Sr2Bi2O2S3 (C2/m) was studied in DFT (r2SCAN), where its rms displacement along one axis at 298 K (Sr) equals 0.102 Å, its rms displacement along one axis at 298 K (Bi) equals 0.099 Å, its rms displacement along one axis at 298 K (O) equals 0.100 Å and its rms displacement along one axis at 298 K (S) equals 0.120 Å.

CeLi2P2 (P-3m1, #164) (at 600 K) was studied in DFT (r2SCAN), where its lattice thermal conductivity equals 4.4 W/(m K), its isotopically pure lattice thermal conductivity equals 4.4 W/(m K), its lattice thermal conductivity in 100 nm grains equals 2.9 W/(m K), its lattice thermal diffusivity equals 2.2 mm²/s, its isochoric heat capacity equals 2.02 MJ/(m³ K) and its heat capacity weighted anharmonic linewidth percent of frequency equals 3.0.